AlIn2N3 (P3m1, trigonal) (+1.5% uniaxial strain along [0001], other dimensions held) was studied in LAK, where its calculated VBM–CBM gap equals 0.8 eV. Within r2SCAN+D3(BJ), C2CdN2 (P42/mnm) is found to have a directionally averaged hole effective mass (harmonic mean) of 1.075 mₑ. Within HSE06 hybrid DFT, Pt3S5Se (R3, rhombohedral) (on the lattice of Mo3S5Se) is found to have a calculated min. direct gap of 1.577 eV. Within DFT (PBEsol), SrAuAgO2 (C2/c, monoclinic) (remark: without LO-TO splitting) is found to have a highest phonon wavenumber at q = 0 (without LO–TO splitting) of 557 cm-1. GaB2As2Sb (Imm2, orthorhombic) (+1% biaxial strain in the (100) plane, other dimensions held) was studied in r2SCAN meta-GGA, where its electronic density of states near the Fermi level (within about 0.2 eV) equals 0.084 states/eV per atom, its energy difference ΔE with respect to the unstrained lattice equals 2.860 meV per atom and its average in-plane stress (tensile positive) equals 2.481 GPa. Within PET-MAD-S 1.6 (machine-learned potential), BiAgCa2Te4 (P2/m, monoclinic) is found to have a volume per atom of 32 A^3/atom. C26H12S8 (P-1, triclinic) (at 1 GPa) was studied in rVV10, where its largest S–ligand distance in the first coordination shell equals 1.772 angstrom and its relative change in volume ΔV/V_0 equals -5.715 %. SnBa (P6_3/mmc, hexagonal) was studied in optPBE-vdW, where its enthalpy of formation equals -0.5 eV/atom. Within DFT-LDA, MnFe2Pt2Pd5 (P4mm) (-2.4% biaxial strain in the (001) plane, other dimensions held) is found to have a net magnetic moment μ of 1.1 Bohr magnetons per atom. Within DFT (PBEsol), CdBaAsF (P4/nmm, tetragonal) (+0.75% uniaxial strain along [001]) is found to have a calculated VBM–CBM gap of 0.9 eV. Within DFT-LDA, LiRu2Mn (Fm-3m, cubic) (remark: not the ground state; doubtful: it includes the strain energy of another functional's geometry) is found to have an enthalpy of formation of 0.2 eV/atom. Within GW (G₀W₀@r2SCAN), TaLiS3 (Pnma, orthorhombic) (+1% biaxial strain in the (010) plane) is found to have a calculated VBM–CBM gap of 1.6 eV. Al2TeS4 (C2/m, monoclinic) (+4.5% shear strain between [010] and [100]) was studied in DFT-LDA, where its calculated min. direct gap equals 1.654 eV. Zr2HfN3 (P2_1/m, monoclinic) was studied in DFT (PBEsol), where its average distance from the Zr site to its 6 nearest neighbors equals 2.283 angstrom. UNaSe4 (R-3m, rhombohedral) was studied in r2SCAN meta-GGA, where its volume per atom equals 26 A^3/atom. Within HSE06 hybrid DFT, Ga2ZnAg (Cmcm, orthorhombic) is found to have an electronic density of states near the Fermi level (within about 0.2 eV) of 0.260 states/eV per atom. HfTi2Cr2N5 (R3m) was studied in HSE06 hybrid DFT, where its volume per atom equals 10 A^3/atom. Within rev-vdW-DF2, ordered In0.5Al0.5Cl3 (C2, monoclinic) (+0.5% uniaxial strain along [100]) is found to have a volume per atom of 24 A^3/atom. Pt2FeTa (I4/mmm, tetragonal) (spins parallel) was studied in WC, where its volume per atom equals 15 A^3/atom. SnCdK2Cl6 (R3, rhombohedral) (on the lattice of K2CdSnBr6) was studied in evGW0@r2SCAN, where its calculated min. direct gap equals 4.941 eV. Within HSE06 hybrid DFT, ordered BeSe0.5S0.5 (P-4m2, tetragonal) is found to have a calculated VBM–CBM gap of 3.4 eV. Within DFT (PBEsol), W2Pt4Ni3 (C2/m) is found to have a Debye temperature Θ_D from the average sound velocity of 366.5 K. Within PET-OMat-S (machine-learned potential), Heusler AlCo2Ta (-0.5% biaxial strain in the (001) plane) is found to have an energy difference ΔE with respect to the unstrained lattice of 0.607 meV per atom and an average in-plane stress (tensile positive) of -1.390 GPa. Within MACE-MPA-0 (machine-learned potential), Ni9PdFe2 (P4/mmm, tetragonal) is found to have a lowest zone-centre optic mode frequency (negative when imaginary) of 102.4 cm-1.